DFT results

1. LaScHf2O7 (lanthanum scandium hafnium oxide) [C2/c, No. 15], ordered C2 structure with 33% unlike-atom pairs: r2SCAN meta-GGA calculated electronic band gap 4.68 eV
2. Nb-W-Co compound NbWCo6 [P-6m2, No. 187]: MACE-MPA-0 (machine-learned potential) polycrystalline shear modulus in the Voigt-Reuss-Hill approximation 111.8 GPa, Young's modulus E in the Hill approximation 291.8 GPa, c11 418.5 GPa, c12 169.7 GPa, c13 154.7 GPa, c33 448.9 GPa